- SrCaCr(PO4)2 [P-1]: r2SCAN+U energy separation to the next valence band of the same spin 0.39 eV